Simulation summary

At the PBEsol on r2SCAN geometries level, interstitial Si in amorphous Ru70Ta30 (relaxation started from the biggest holes in the network, averaged over sites) (remark: not checked against measurements; a learned potential made the glass; other atoms move most in some hops) shows a solution energy at the easiest hop's saddle against bulk Si of -0.31 eV.